Simulation summary

- baddeleyite-type TiO2 [P21/c]: hybrid DFT (HSE06) calculated band-gap energy 3.84 eV [measured: TiO2 (anatase, I41/amd): band gap 3.2 eV (bulk value)]
- Cu$_{5}$O$_{4}$(PO$_{4}$)$_{2}$ [P2$_{1}$/c]: DFT (r2SCAN) Drude plasma frequency 0.64 eV, root-mean-square Fermi velocity 1.37 ×10⁵ m/s, ρλ 180 ×10⁻¹⁶ Ω m², smallest intraband plasma frequency 0.25 eV, maximum plasma frequency 1.01 eV, product of bulk resistivity and mean free path (ρ$_{0λ}$) along the optimal axis 78.2 ×10⁻¹⁶ Ω m²
- Ga$_{9}$As$_{8}$N [P1]: DFT (r2SCAN) average Bader charge of Ga 0.85 e, average Bader charge of As -0.77 e, average Bader charge of N -1.50 e
- molybdenum boride (Mo$_{2}$B$_{3}$) [Cmcm]: DFT (r2SCAN) single-crystal elastic constant C11 455 GPa, single-crystal elastic constant C12 241 GPa, single-crystal elastic constant C13 229 GPa, single-crystal elastic constant C22 541 GPa, single-crystal elastic constant C23 172 GPa, single-crystal elastic constant C33 593 GPa